Simulation summary

| compound | method | remark | electron barrier [eV] | hole barrier [eV] |
|---|---|---|---|---|
| sulvanite-type Cu$_3$VSe$_4$(100) covered by cubic Ir(100), fit 2 | r²SCAN+rVV10 with HSE06 band edges | this method failed a lab check: a barrier's change between two metals on one substrate | 0.915 | 0.782 |